Calculated properties

Formula & Case & Functional & Remark & Attractive interaction energy with a neighbouring Ni vacancy (negative if repulsive) [eV] \\
\hline
amorphous Ni60Nb40 with one Ni atom replaced by B & site-averaged & PBEsol on r2SCAN geometries & not checked against measurements; a learned potential made the glass; some hops differ from the host atom's; only 2 sites gave a value; sites were chosen for an easy hop of the host's atom & 0.13 \\